Simulation summary

| formula | system | method | remark | binding constant expressed as log10 K at 25 °C |
|---|---|---|---|---|
| complexation reaction [Cu(H2O)4]⁺ + SO3²⁻ → [Cu(SO3)(H2O)]⁻ + 3 H2O in water | ligand, in any protonation state: sulfite | PBE0-D3(BJ)/SMD//B3LYP-D4 with no outer waters | the same calculation in ωB97M-V/SMD missed its lab check; the method's mean absolute error on like measurements is 8.8 log units | 16.8 |
| displacement of 3 H2O from aqueous [Y(H2O)8]³⁺ by one C4H4O6²⁻ ion to form [Y(C4H4O6)(H2O)5]⁺ | ligand, in any protonation state: L-tartrate | ωB97M-V/C-PCM//B3LYP-D4 with no outer waters | the same calculation in ωB97M-V/SMD missed its lab check | 20.6 |
| aqueous complex formation ([Pd(H2O)4]^2+ + C3H3N2^- = [Pd(C3H4N2)(OH)(H2O)2]^+ + H2O) | ligand, in any protonation state: pyrazole | LC-ωPBE-D3(BJ)/SMD//B3LYP-D4 with no outer waters | the same calculation in ωB97M-V/SMD missed its lab check; the method's mean absolute error on like measurements is 8.8 log units | 32.9 |
| aqueous complexation reaction [La(H2O)9]³⁺ + C3H2O4²⁻ = [La(C3H2O4)(H2O)8]⁺ + H2O | ligand, in any protonation state: malonate | ωB97M-V/C-PCM//B3LYP-D4 with no outer waters | the same calculation in ωB97M-V/SMD missed its lab check | 17.5 |